Computed values

With LAK on r²SCAN geometries, we obtain for Ge-doped InGaZnO$_4$ (R3m, 4% of Zn sites, 4.9×10²⁰ cm⁻³) (crystal with separate Ga and Zn layers, neutral dopants in a periodic supercell, undoped r2SCAN lattice parameters, without SOC) (remark: not checked against measurements) a zone-folding-corrected Fermi velocity ratio v$_F$(doped)/v$_F$(undoped band) of 1.04, an unfolded spectral weight at the Fermi wave vector k$_F$ of 95 %, a Ge character of the band at the Fermi surface of 0.9 % and a pre-doping band weight on the replaced atom at E$_F$ of 0.3 %.
Calculations on bulk SiGe (F-43m) in which 1.56% of the germanium sites are occupied by zinc (impurity density 3.7×10²⁰ cm⁻³) (ordered alloy, periodic dopants in charge state q = 0, undoped lattice parameters from r2SCAN, w/o SOC) with TASK on r²SCAN geometries (remark: not checked against measurements; the mass is rough, as the band is strongly mixed) yield a zone-folding-corrected Fermi velocity ratio v$_F$(doped)/v$_F$(undoped band) of 0.88.
Calculations on Ga-site-doped GaN (P63mc, [Al]/([Al]+[Ga]) = 2.78%, N_Al = 1.2×10²¹ cm⁻³) (neutral dopants on a regular lattice, r2SCAN cell of the dopant-free crystal, SOC off) with LAK on r²SCAN geometries (remark: not checked against measurements) yield a folding-corrected conduction band slope dE/dk relative to the undoped band's, at the energy one electron per dopant would fill up to of 1, an unfolded CB spectral weight at E$_F$ assuming 1 e⁻ per dopant of 100 %, a fraction of conduction-band weight on aluminum at the level one electron per dopant would fill to of 0.4 % and a wavefunction weight of the undoped conduction band on the replaced atom, at the nominal Fermi level for one electron per impurity atom of 1.0 %.
Calculations on GaN:P (P6₃mc) with [P] = 6.1×10²⁰ cm⁻³ (1.39% of N sites) (neutral dopants on a regular lattice, r2SCAN cell of the dopant-free crystal, SOC off) with TASK on r²SCAN geometries (remark: not checked against measurements) yield a folding-corrected conduction band slope dE/dk relative to the undoped band's, at the energy one electron per dopant would fill up to of 0.99, an unfolded CB spectral weight at E$_F$ assuming 1 e⁻ per dopant of 98 %, a fraction of conduction-band weight on phosphorus at the level one electron per dopant would fill to of 0.5 % and a wavefunction weight of the undoped conduction band on the replaced atom, at the nominal Fermi level for one electron per impurity atom of 0.9 %.
With DFT (r2SCAN), we obtain for ZnTe (F-43m) with Cu on 6.25% of the Zn sites (1.1×10²¹ cm⁻³) (periodic array of neutral dopants, at the undoped r2SCAN+rVV10 lattice, no spin-orbit coupling) (remark: not checked against measurements; the mass is rough, as the band is strongly mixed) a zone-folding-corrected Fermi velocity ratio v$_F$(doped)/v$_F$(undoped band) of 0.94.
With r²SCAN on r²SCAN+rVV10 geometries, we obtain for 2H-MoTe$_2$ (P63/mmc) substitutionally doped with oxygen to 2.6×10²⁰ cm⁻³ (1% of the tellurium sites) (layered bulk crystal, periodic neutral dopants, pristine r2SCAN+rVV10 cell, no SOC) (remark: not checked against measurements) a folding-corrected conduction band slope dE/dk relative to the undoped band's, at the energy one electron per dopant would fill up to of 0.93, an unfolded CB spectral weight at E$_F$ assuming 1 e⁻ per dopant of 96 %, a fraction of conduction-band weight on oxygen at the level one electron per dopant would fill to of 0.7 % and a wavefunction weight of the undoped conduction band on the replaced atom, at the nominal Fermi level for one electron per impurity atom of 0.2 %.
With LAK on r²SCAN geometries, we obtain for In$_2$O$_3$ (Ia-3) doped with tantalum to 4.8×10²⁰ cm⁻³ (1.56% of the indium sites) (periodically repeated neutral dopants, site with 6 O neighbors and point symmetry 2, r2SCAN lattice constants of the pristine host, no SOC) (remark: not checked against measurements; another form is close in energy, and other methods may prefer it) a zone-folding-corrected Fermi velocity ratio v$_F$(doped)/v$_F$(undoped band) of 0.99, an unfolded spectral weight at the Fermi wave vector k$_F$ of 98 %, a Ta character of the band at the Fermi surface of 0.4 % and a pre-doping band weight on the replaced atom at E$_F$ of 0.9 %.
Calculations on 2H-WSe$_2$ (P63/mmc) substitutionally doped with tellurium to 3.2×10²⁰ cm⁻³ (1% of the selenium sites) (layered bulk crystal, periodic neutral dopants, pristine r2SCAN+rVV10 cell, no SOC) with LAK on r²SCAN+rVV10 geometries (remark: not checked against measurements) yield a folding-corrected conduction band slope dE/dk relative to the undoped band's, at the energy one electron per dopant would fill up to of 1.01, an unfolded CB spectral weight at E$_F$ assuming 1 e⁻ per dopant of 99 %, a fraction of conduction-band weight on tellurium at the level one electron per dopant would fill to of 0.6 % and a wavefunction weight of the undoped conduction band on the replaced atom, at the nominal Fermi level for one electron per impurity atom of 0.4 %.
With LAK on r²SCAN geometries, we obtain for InGaZnO4 (R3m) with As on 11.1% of the Ga sites (1.4×10²¹ cm⁻³) (crystal with Ga and Zn in separate layers, periodic array of neutral dopants, at the undoped r2SCAN lattice, site symmetry m, no spin-orbit coupling) (remark: not checked against measurements; another form is close in energy, and other methods may prefer it) a folding-corrected conduction band slope dE/dk relative to the undoped band's, at the energy one electron per dopant would fill up to of 0.91, an unfolded CB spectral weight at E$_F$ assuming 1 e⁻ per dopant of 81 %, a fraction of conduction-band weight on arsenic at the level one electron per dopant would fill to of 3.1 % and a wavefunction weight of the undoped conduction band on the replaced atom, at the nominal Fermi level for one electron per impurity atom of 1.9 %.
With DFT (r2SCAN), we obtain for InP (F-43m) with As on 3.12% of the P sites (6.1×10²⁰ cm⁻³) (periodic array of neutral dopants, at the undoped r2SCAN+rVV10 lattice, no spin-orbit coupling) (remark: not checked against measurements) a folding-corrected conduction band slope dE/dk relative to the undoped band's, at the energy one electron per dopant would fill up to of 1, an unfolded CB spectral weight at E$_F$ assuming 1 e⁻ per dopant of 100 %, a fraction of conduction-band weight on arsenic at the level one electron per dopant would fill to of 1.1 % and a wavefunction weight of the undoped conduction band on the replaced atom, at the nominal Fermi level for one electron per impurity atom of 1.2 %.
With DFT (r2SCAN), we obtain for cubic BN (F-43m) doped with C on 6.25% of the N sites (5.3×10²¹ cm⁻³) (neutral dopants on a regular lattice, r2SCAN cell of the dopant-free crystal, SOC off) (remark: not checked against measurements; the mass is rough, as the band is strongly mixed) a zone-folding-corrected Fermi velocity ratio v$_F$(doped)/v$_F$(undoped band) of 0.96.